DFT results

- dissociation of adsorbed Mo((CH3)3CN)2Cl2 into Mo((CH3)3CN)2Cl* plus Cl* on molybdenum ((110) facet) preloaded with 11.4 O per square nanometre, 1.75 nm² cell: RPBE//rev-vdW-DF2 (remark: the layer has a lower arrangement that the search missed; the barrier may be too high, as the path starts above the reactants' lowest state; the layer rearranges into a higher form than its reference, and a lower one may exist) transition-state level on the energy profile, with the gas-phase reactant as zero 2.58 eV
- the reaction CH3OH* → CH3O* + H* on Ru(0001) precovered with 2.5 acac per nm², 1.59 nm² cell, acac: acetylacetonate: rev-vdW-DF2 (remark: this method missed its lab check on clean surfaces' barriers; any barrier to entering the layer is left out) transition-state level on the energy profile, with the gas-phase reactant as zero -0.23 eV
- the reaction O2* → 2 O* on Rh(211) precovered with 1.7 (Cp) per nm², 1.78 nm² cell: r2SCAN+rVV10//rev-vdW-DF2 (remark: the same calculation in rev-vdW-DF2 missed its lab check on clean surfaces' barriers; the search may have missed a lower arrangement of the layer; any barrier to entering the layer is left out; the slab's lower magnetic state isn't used) transition-state level on the energy profile, with the gas-phase reactant as zero -2.03 eV